Compound & Space group & Case & Theory & Result \\
\hline
triclinic barium hexatitanate (BaTi6O13) & P-1 & scandium on the titanium site (Sc_Ti) & the study of a defect (r2SCAN, against HSE06's band edges) & defect formation energy for a midgap Fermi level, minimized over the allowed atomic chemical potentials 0.74 eV \\
cubic tin(IV) sulfide (SnS2) & Fd-3m & indium on the tin site (In_Sn) & the study of a defect (r2SCAN, against HSE06's band edges, with one trapped carrier's self-interaction removed) & defect formation energy for a midgap Fermi level, minimized over the allowed atomic chemical potentials 0.76 eV \\
monoclinic C4N5S3 & P21/c & hydrogen at an interstitial site (H_i) & the study of a defect (r2SCAN+rVV10, against HSE06's band edges) & defect formation energy for a midgap Fermi level, minimized over the allowed atomic chemical potentials 0.23 eV \\
monoclinic barium pentatitanate (BaTi5O11) & P21/c & beryllium at an interstitial site (Be_i) & the study of a defect (r2SCAN, against HSE06's band edges, with one trapped carrier's self-interaction removed) & defect formation energy for a midgap Fermi level, minimized over the allowed atomic chemical potentials -2.57 eV; energy to form the interstitial from its elemental reservoir at a mid-gap Fermi level -4.76 eV \\